DFT results

At the harmonic transition-state theory on r²SCAN+rVV10//rev-vdW-DF2 level, the decomposition of surface-bound AlBr3 to surface-bound AlBr2 and bromine adatom on Mo(111) (remark: the same calculation in rev-vdW-DF2 missed its lab check on barriers) shows a log10 of the forward rate constant in s⁻¹ (200 °C) of 10.2, a log10 of the forward rate constant in s⁻¹ (300 °C) of 10.6, a log10 of the forward rate constant in s⁻¹ (400 °C) of 10.9, a log10 of the backward rate constant in s⁻¹ (300 °C, per site at unit coverages) of 6.2 and a log10 of the reaction probability per collision from the gas (300 °C) of 0.0.

According to harmonic transition-state theory on optB88-vdW//rev-vdW-DF2, the decomposition of surface-bound SiOH to surface-bound OH and silicon adatom on Ru(10-15) (remark: the same calculation in rev-vdW-DF2 missed its lab check on barriers) has a log10 of the forward rate constant in s⁻¹ (200 °C) of 2.5, a log10 of the forward rate constant in s⁻¹ (300 °C) of 4.3, a log10 of the forward rate constant in s⁻¹ (400 °C) of 5.5 and a log10 of the backward rate constant in s⁻¹ (300 °C, per site at unit coverages) of 4.6.